First-principles data

When a surface N atom (bonded to H and Si, and to Zr of the adsorbate; accepting an H bond from N; 0.1 Å above the adsorbate-free surface's top heavy atom) beside the adsorbed product of the step N-Zr(NMe2)3* + NH3 → N-Zr(NH2)(NMe2)2* + HNMe2 (earlier: Zr(NMe2)4 binds at N-H and loses NMe2 as HNMe2) on NH2- and NH-covered beta-phase Si3N4(0001) (6.0 and 6.0 per nm², respectively) (0.67 nm⁻² coverage) is calculated with r2SCAN+rVV10 (remark: the product may have lower forms), the N-H bond distance is 1.01 Å, the N-Si bond distance is 1.69 Å, the N–Zr(ads) bond length is 2.16 Å and the length of the hydrogen bond accepted from nitrogen, measured between H and the acceptor is 2.27 Å.